{"compound": "IGZO", "space_group": "P2/m", "system": "Ga on the Zn site next to In-site W, with its cations ordered, on the In site with 6 O neighbours at a mean 2.19 Å, net spin 1 μB at charge +3 and 2 μB at charge +2", "method": "DD-r²SCAN", "remark": "the pair isn't bound at some charges; such values missed their lab check", "vertical photoluminescence energy for electron capture at charge +3 [eV]": 0.25, "E_opt (vertical), electron photoionization to the conduction band from charge +2 [eV]": 2.33, "E_em for hole capture at q = +2 (vertical, if radiative) [eV]": 1.75, "vertical excitation energy from the VBM to the defect level, initial charge state +3 [eV]": 3.84}
{"compound": "a-CaMgSi2O6", "system": "one He atom, at one cell's bottleneck, centred 1.92 Å from the nearest atom of the undisturbed glass, closest contact He to Ca 2.14 Å", "method": "rev-vdW-DF2 on r²SCAN+rVV10 geometries", "remark": "not checked against measurements; a learned potential made the glass; bonds of the glass change; what the saddle joins is unconfirmed; the barrier is only a lower bound for its path", "E_a for permeation (highest transition state on the easiest route through the glass vs. the free gas) [eV]": 0.86, "migration barrier from the lowest-energy site to the highest saddle point on the most favorable path through the glass [eV]": 0.74}